Calculated properties

Compound, Case, Functional, Remark, ⁷¹Ga NMR quadrupolar coupling parameter C_Q [MHz], EFG tensor asymmetry
a-InGaO (In:Ga = 1:5), "Ga atom (bonded to 4 O; to 5 O without the defect; 2.87 Å from the defect) at interstitial H (charge -1; as a hydroxyl; nearest metals Ga at 2.3 Å, Ga at 2.5 Å, Ga at 2.6 Å, Ga at 2.7 Å and Ga at 2.9 Å)", r2SCAN, "such values missed their lab check; a learned potential made the glass; metals trap two of the electrons, and in HSE06 such forms are almost never as stable as charge +1; includes a lasting rearrangement of the glass; the sign means little, as η is near 1", 9.6, 0.97